DFT results

- amorphous indium gallium oxide with an atomic In:Ga ratio of 1:5, Ga atom (bonded to 5 O at 1.88 to 2.04 Å), defect-free, quenched sample 3: DFT-r2SCAN (remark: such values missed their lab check; a learned potential made the glass) C_Q(⁷¹Ga) 16.4 MHz, quadrupolar asymmetry parameter ηQ 0.76
- amorphous oxide with a metal composition of In:Ga:Zn = 2:3:1, Ga atom (bonded to 5 O at 1.85 to 2.02 Å), defect-free, quenched sample 3: DFT-r2SCAN (remark: such values missed their lab check; a learned potential made the glass) C_Q(⁷¹Ga) -11.8 MHz, quadrupolar asymmetry parameter ηQ 0.74
- amorphous Ga-Zn oxide (Ga:Zn = 1:1), Ga atom (bonded to 5 O at 1.88 to 2.18 Å), defect-free, quenched sample 6: DFT-r2SCAN (remark: such values missed their lab check; a learned potential made the glass) C_Q(⁷¹Ga) -16.7 MHz, quadrupolar asymmetry parameter ηQ 0.75
- amorphous gallium zinc oxide with an atomic Ga:Zn ratio of 1:2, Ga atom (bonded to 4 O; 3.31 Å from the defect) at an O vacancy (charge +2; the missing O was bonded to 3 Zn; nearest metals Zn at 2.1 Å, Zn at 2.7 Å, Zn at 2.7 Å, Ga at 3.2 Å and Zn at 3.3 Å): HSE06 on r2SCAN geometries (remark: such values missed their lab check; a learned potential made the glass; includes a lasting rearrangement of the glass) C_Q(⁷¹Ga) 20.6 MHz
- amorphous indium gallium oxide with an atomic In:Ga ratio of 2:1, Ga atom (bonded to 4 O at 1.80 to 1.88 Å), defect-free, quenched sample 3: HSE06 on r2SCAN geometries (remark: such values missed their lab check; a learned potential made the glass) C_Q(⁷¹Ga) 22.9 MHz
- amorphous indium gallium oxide with an atomic In:Ga ratio of 1:2, Ga atom (bonded to 4 O at 1.83 to 1.88 Å) (the higher in coupling of 2 such), defect-free, quenched sample 3: HSE06 on r2SCAN geometries (remark: such values missed their lab check; a learned potential made the glass) C_Q(⁷¹Ga) 6.8 MHz
- amorphous oxide with a metal composition of In:Ga:Zn = 1:4:1, Ga atom (bonded to 4 O; 3.81 Å from the defect) at an O vacancy (charge +2; the missing O was bonded to 1 In, 2 Ga and 1 Zn; nearest metals In at 2.4 Å, Ga at 2.5 Å, Zn at 2.7 Å, Ga at 2.8 Å and Zn at 3.2 Å): HSE06 on r2SCAN geometries (remark: such values missed their lab check; a learned potential made the glass; includes a lasting rearrangement of the glass) C_Q(⁷¹Ga) 4.7 MHz
- amorphous oxide with a metal composition of In:Ga:Zn = 2:1:2, Ga atom (bonded to 4 O; 3.39 Å from the defect) at an O vacancy holding one H (charge +1; as H on metal; the missing O was bonded to 2 Ga and 1 Zn; nearest metals Ga at 1.7 Å, Zn at 2.1 Å, Ga at 2.8 Å, Zn at 2.9 Å and In at 3.4 Å): DFT-r2SCAN (remark: such values missed their lab check; a learned potential made the glass; includes a lasting rearrangement of the glass) C_Q(⁷¹Ga) -16.5 MHz, quadrupolar asymmetry parameter ηQ 0.48
- amorphous Ga₂O₃ (a-Ga₂O₃), Ga atom (bonded to 5 O; 3.92 Å from the defect) at interstitial H (charge -1; as a hydroxyl; nearest metals Ga at 2.4 Å, Ga at 2.5 Å, Ga at 2.7 Å, Ga at 2.9 Å and Ga at 3.2 Å): LAK on r2SCAN geometries (remark: such values missed their lab check; a learned potential made the glass; metals trap two of the electrons; includes a lasting rearrangement of the glass) C_Q(⁷¹Ga) 9.8 MHz
- amorphous gallium zinc oxide with an atomic Ga:Zn ratio of 5:1, Ga atom (bonded to 4 O; 3.88 Å from the defect) at an O vacancy (charge +2; the missing O was bonded to 3 Ga; nearest metals Ga at 2.2 Å, Ga at 2.4 Å, Ga at 2.5 Å, Ga at 2.5 Å and Ga at 2.8 Å): LAK on r2SCAN geometries (remark: such values missed their lab check; a learned potential made the glass; includes a lasting rearrangement of the glass) C_Q(⁷¹Ga) -24.5 MHz
- amorphous oxide with a metal composition of In:Ga:Zn = 3:2:1, Ga atom (bonded to 6 O at 1.91 to 2.16 Å), defect-free, quenched sample 5: HSE06 on r2SCAN geometries (remark: such values missed their lab check; a learned potential made the glass) C_Q(⁷¹Ga) 16.5 MHz
- amorphous oxide with a metal composition of In:Ga:Zn = 1:3:6, Ga atom (bonded to 4 O at 1.77 to 1.88 Å), defect-free, quenched sample 6: DFT-r2SCAN (remark: such values missed their lab check; a learned potential made the glass; the sign means little, as η is near 1) C_Q(⁷¹Ga) -16.2 MHz, quadrupolar asymmetry parameter ηQ 0.91